DFT results

PBE run on wurtzite InSb finished: incompressibility = 38 GPa [lab value: InSb (zincblende, F-43m): bulk modulus 47 GPa]
MACE-MPA-0 (machine-learned potential) run on monoclinic Bi3Sb (Pm, no. 6) finished: incompressibility = 32 GPa
PET-OMAD-S (machine-learned potential) run on K2WCl6 (Fm-3m) finished: incompressibility = 16 GPa
PET-OMat-S (machine-learned potential) run on tetragonal Ir2NiSi6 (I4/mmm, no. 139) finished: incompressibility = 167 GPa